Formula, Symmetry, System, Method, Remark, Result
Ag10MgSc, "Imm2, no. 44", -, TM, -, theoretical band gap 0.00 eV
CdGa2Se2Te2, "P1, no. 1", "Ge substitutional on Ga (Ge_Ga) (site 1 of 2), 1 in 10", DFT-HSE06, -, theoretical largest spacing between adjacent energy levels near the Fermi level 0.946 eV; theoretical gap between the highest occupied and lowest unoccupied levels 0.564 eV; net μ_spin per cell 1 Bohr magnetons; maximum local spin moment 0.135 Bohr magnetons
LaPd2Sn2, "C2/m, no. 12", "(100) surface, 8.4 Å film", r2SCAN+SOC, -, work function φ 4.11 eV
Au3InMg4, "R-3m, no. 166", "(10-10) surface, 5.4 Å film", HISS, "doubtful: the cells may differ in a second way, such as a distortion that only some of them made, so their differences needn't come from the stated change", DOS within ~0.2 eV of E_F 0.330 states/eV per atom
In2Rh3S2, "R-3m, no. 166", -, DFT-HSE06, -, elastic modulus C33 172.3 GPa; elastic modulus C44 46.47 GPa; Poisson's ratio ν_H in the Hill approximation 0.282; aggregate compressional wave velocity V_P 4.825 km/s; isotropic aggregate V_S 2.657 km/s; θ_D from the mean sound velocity 338.7 K
Mn2O6SbV, "P21/c, no. 14", -, DFT-HSE06, not the ground state, net spin moment 1.20 μ_B/atom
C2F6O6S2Zn, "R-3, no. 148", "nanosheet, 1 layer", rVV10, -, theoretical band gap 5.37 eV
Al2NbTi, "P4/mmm, no. 123", -, r2SCAN+SOC, -, DOS within ~0.4 eV of E_F 0.565 states/eV per atom
ordered Ba0.25Ca0.75Pd2, "P3m1, no. 156", "La substitutional on Ca (La_Ca) (next to 4 Ca and 12 Pd), 1 in 9", HSEsol, -, DOS within ~0.4 eV of E_F 0.255 states/eV per atom
ordered MgS0.8Se0.2, "I4/mmm, no. 139", "(100) surface, 7.4 Å film", DFT-HSE06, -, average nearest-neighbor distance 2.471 angstrom; vertical distance between the film's topmost and bottommost nuclei 6.256 angstrom; shortest interatomic distance d_min 2.422 angstrom
AsGa4In3P6, "Cm, no. 8", "neutral P vacancy (V_P) (site 6 of 6), 28-atom cell", DFT-HSE06, -, theoretical largest spacing between adjacent energy levels near the Fermi level 0.804 eV; theoretical gap between the highest occupied and lowest unoccupied levels 0.000 eV
Pt2Pd9Cu, P4/mmm, "neutral N interstitial, 48-atom cell, from the pure elements", r2SCAN+SOC, doubtful: it includes the strain energy of another functional's geometry, E_f 1.72 eV
Pd2Se6Te, "P-31m, no. 162", "(11-20) surface, 13.4 Å film", DFT-HSE06, -, CBM depth below vacuum 4.81 eV
Ga3Ni2Ru, "P4/mmm, no. 123", "(101) surface, 8.4 Å film", DFT-PBEsol, -, work function φ 4.60 eV
LaPt4Ni, P-31m, "Ir substituting for Pt (6-fold site), 1 in 24", SOGGA11, doubtful: it includes the strain energy of another functional's geometry, energy of substitution 0.69 eV
BiCl6CoTl, "P312, no. 149", "(11-20) surface, 13.4 Å film", DFT-r2SCAN, -, net spin moment 0.33 μ_B/atom
Y2NBi, P4/nmm, "(100) surface, 9.0 Å film", DFT-PBEsol, -, ionization energy 3.28 eV
Hf3Pd5, "P4/mmm, no. 123", -, MACE-MPA-0 (machine-learned potential), -, polycrystalline shear modulus in the Voigt-Reuss-Hill approximation 50.49 GPa; Young's modulus (Voigt–Reuss–Hill average) 136.5 GPa; elastic modulus C11 193.4 GPa; elastic modulus C12 152.5 GPa; elastic modulus C13 112.9 GPa; elastic modulus C33 242.6 GPa
GeHfS, "P4/nmm, no. 129", -, DFT-HSE06, doubtful: it includes the strain energy of another functional's geometry, enthalpy of formation -1.17 eV atom⁻¹
Sc3Te4, C2/m, "(001) surface, 12.6 Å film", vdW-DF2, -, work function φ 4.61 eV
CuNi2Ti, "Pmmn, no. 59", "(001) surface, 8.7 Å film", DFT-PBEsol, -, DOS within ~0.2 eV of E_F 0.667 states/eV per atom
As2Ga4PSb, "P-4m2, no. 115", "neutral Ga vacancy (V_Ga) (next to 2 As and 2 Sb), 32-atom cell, from the pure elements", SevenNet-0 (machine-learned potential), -, E_f 1.28 eV
H3Na2Rb, "Immm, no. 71", "neutral interstitial Li (Li_i), 30-atom cell", AM05, -, theoretical largest spacing between adjacent energy levels near the Fermi level 2.835 eV; theoretical gap between the highest occupied and lowest unoccupied levels 0.000 eV
Bi2SiTi4, "I4/mcm, no. 140", "(101) surface, 8.9 Å film", DFT-r2SCAN, -, theoretical band gap 0.00 eV